Simulation summary

Within GGA-PBEsol, MgCdAgInS<sub>4</sub> in Cm is found to have a calculated electronic band gap of 0.4 eV.